Simulation summary

Crystal & Space group & System & experiment & Functional & Remark & Result \\
\hline
Mg4RhPd2Au & R-3m & -2% uniaxial strain along [0001] & - & r2SCAN & - & density of states N(E) averaged over approximately E$_{F}$ ± 0.2 eV 0.400 states/eV per atom; strain energy per atom 3.448 meV atom⁻¹; σ$_{uniaxial}$ (tensile > 0) -3.609 GPa \\
lanthanum copper oxide LaCuO$_{3}$ & #167 & biaxially strained by -1.5% in the (10$\bar{1}$0) plane, cell otherwise fixed & - & TM & - & density of states N(E) averaged over approximately E$_{F}$ ± 0.2 eV 0.261 states/eV per atom \\
fcc Cu & - & applied [001]–[110] shear of +3.6% & unstrained Cu (Fm-3m): plasma energy 9.04 eV (unscreened Drude value) & r2SCAN & - & density of states N(E) averaged over approximately E$_{F}$ ± 0.2 eV 0.285 states/eV per atom; mean carrier speed at the Fermi energy 11.40 10⁵ m/s; ħω_p (directional average) 9.301 eV; ρ × λ (directional average) 6.530 10⁻¹⁶ Ω m²; strain energy per atom 4.147 meV atom⁻¹; shear stress τ 3.317 GPa \\
NiAs-type IrSn & #194 & under 3 GPa & - & PBEsol & - & density of states N(E) averaged over approximately E$_{F}$ ± 0.2 eV 0.379 states/eV per atom; mean carrier speed at the Fermi energy 8.015 10⁵ m/s \\
intermetallic MoIrPt & #107 & - & - & OFR2 & - & density of states N(E) averaged over approximately E$_{F}$ ± 0.2 eV 0.740 states/eV per atom; mean carrier speed at the Fermi energy 5.087 10⁵ m/s \\
Ti2Ru2CN & Imm2 & - & - & LDA & - & density of states N(E) averaged over approximately E$_{F}$ ± 0.2 eV 0.625 states/eV per atom \\
intermetallic Mo$_{2}$RhCu & #47 & in the unit cell of Mo$_{2}$RhPt & - & HSE06 & - & density of states N(E) averaged over approximately E$_{F}$ ± 0.2 eV 0.572 states/eV per atom; mean carrier speed at the Fermi energy 5.148 10⁵ m/s \\
BaMoBiO6 & P312 & - & - & PBEsol+U & - & density of states N(E) averaged over approximately E$_{F}$ ± 0.2 eV 0.359 states/eV per atom \\
TiMoN & P4/mmm & - & - & HSE06 & - & density of states N(E) averaged over approximately E$_{F}$ ± 0.2 eV 0.620 states/eV per atom; mean carrier speed at the Fermi energy 4.936 10⁵ m/s \\
intermetallic LaScNi$_{4}$In$_{2}$ & #187 & in the unit cell of LaYNi$_{4}$In$_{2}$ & - & GAM & - & density of states N(E) averaged over approximately E$_{F}$ ± 0.2 eV 0.845 states/eV per atom \\
intermetallic Mo$_{2}$CrMn$_{3}$ & #166 & (0001) biaxial strain, ε = -0.5% & - & BLYP & - & density of states N(E) averaged over approximately E$_{F}$ ± 0.2 eV 1.579 states/eV per atom; strain energy per atom 0.827 meV atom⁻¹; mean in-plane stress (negative in compression) -1.803 GPa \\
intermetallic Mg$_{5}$Pd & #123 & - & - & optB88-vdW & doubtful: it relaxed to a cell whose proportions differ from the given one's by over 8% & density of states N(E) averaged over approximately E$_{F}$ ± 0.2 eV 0.307 states/eV per atom \\
titanium niobium selenide TiNbSe$_{4}$ & #10 & (001) biaxial strain, ε = -2% & - & GFN1-xTB (tight binding) & doubtful: the cell isn't fully relaxed & density of states N(E) averaged over approximately E$_{F}$ ± 0.2 eV 1.503 states/eV per atom; strain energy per atom 19.68 meV atom⁻¹; mean in-plane stress (negative in compression) 3.742 GPa \\
intermetallic LaCu$_{2}$Al & #194 & - & - & r²SCAN+D3(BJ)-ATM & - & density of states N(E) averaged over approximately E$_{F}$ ± 0.2 eV 0.770 states/eV per atom \\
Al3AsSb2 & P-3m1 & - & - & r2SCAN & - & density of states N(E) averaged over approximately E$_{F}$ ± 0.2 eV 0.377 states/eV per atom \\
copper zinc telluride CuZn$_{3}$Te$_{4}$ & #215 & biaxially strained by +2% in the (110) plane, cell otherwise fixed & - & LDA & - & density of states N(E) averaged over approximately E$_{F}$ ± 0.2 eV 0.494 states/eV per atom; strain energy per atom 8.439 meV atom⁻¹; mean in-plane stress (negative in compression) 2.373 GPa \\